{"compound": "intermetallic Ca2Cu3Zn4Al", "space_group": "P-4m2", "method": "DFT (r2SCAN)", "electric field gradient Vzz at Ca [×10²¹ V/m²]": 1.08, "η of the EFG at Ca": 0.10, "absolute value of the nuclear quadrupole coupling constant of calcium [MHz]": 1.07, "highest Ca NQR frequency [MHz]": 0.228, "electric field gradient Vzz at Al [×10²¹ V/m²]": -0.97, "η of the EFG at Al": 0.00}